Within HSE, moganite (SiO2) (space group C2/c) (+1.5% biaxial strain in the (100) plane) is found to have a calculated energy band gap of 7.48 eV. Measurements on unstrained SiO2 (quartz, P3121) find a band gap of 9.0 eV (approximate). Within r²SCAN, Zr3Pd5AuAl3 (space group Imm2) is found to have a volume of 16.8 Å^3/atom. Within GGA-PBEsol, SrLiSb (space group P-6m2) (remark: doubtful) is found to have a static dielectric constant κ of 19.2. Na3Au2I (space group P4/mmm) was studied in r²SCAN, where its volume equals 25.0 Å^3/atom. Within CHGNet 0.3.0 (machine-learned potential), FeTaF6 (space group Fm-3m) (-1% uniaxial deformation along [001]) is found to have a softest optical mode frequency at q = 0 (negative if unstable) of -60.15 1/cm. Within HISS+SOC, HfTi2N2 (space group Immm) is found to have a near-Fermi-level density of states (DOS, window half-width ≈ 0.2 eV) of 0.260 states/eV per atom. Within MACE-MPA-0 (machine-learned potential), RbHI2 (space group I4/mcm) (remark: without LO-TO splitting) is found to have a top zone-centre optical mode of 853 1/cm. Within GGA-PBEsol, AcAgOSe (space group P4/nmm) (biaxially strained by +1% in the (110) plane) (remark: doubtful) is found to have an orientationally averaged electronic relative permittivity εr,∞ of 7.509 and a static refractive index n(0) averaged over directions of 2.740.